Computed values

rutile TiO2 with 1 Ti replaced by Al and 1 interstitial hydrogen in a supercell of 8 formula units, lowest arrangement found, (101) film clamped to the lattice of SnO2, space group P1
functional: LDA
remark: not checked against measurements; for one orientation of the dopants; the film keeps a shear from its dopants' order
strain imposed on the film's plane through the basal lattice constant (positive if tensile): 4.09 %
strain imposed on the film's plane through lattice constant c (positive if tensile): 9.56 %